First-principles data

Compound, Case, Functional, Mean atomic charge of Si from Bader analysis [e], Mean atomic charge of Hf from Bader analysis [e], Mean atomic charge of Sn from Bader analysis [e], Mean atomic charge of O from Bader analysis [e]
"Si-Sn co-doped m-HfO₂ (P21/c), 6.25 cat% Si and 6.25 cat% Sn", "no applied stress, one SQS realization with cell contents Hf₂₈Si₂Sn₂O₆₄", r2SCAN+rVV10, 3.29, 2.72, 2.62, -1.38